Computed values

[HSE06] α-quartz SiO2 (P3221), Sc on Si's site, charge 0, spin 1/2, about C1 symmetry, nucleus: O with 1 Si at 1.59 Å and 1 Sc at 1.91 Å, 2.94 Å from the atom with the most spin (remark: HSE06, which gave the structure, may spread the hole too far; the sign means little, as η is near 1): quadrupole coupling eQVzz/h of ¹⁷O = 2.25 MHz, field-gradient asymmetry η = 1
[PBEsol on HSE06 geometries] InGaZnO4 (P2/m), gallium self-interstitial, Ga and Zn ordered in rows, charge +2, spin 1/2, about Cs symmetry, nucleus: O with 1 Zn at 2.04 Å and 3 In at 2.10 to 2.16 Å, 2.1 Å from the atom with the most spin, mean of 2 alike (remark: this charge is never the stable one; the sign means little, as η is near 1): quadrupole coupling eQVzz/h of ¹⁷O = -1.78 MHz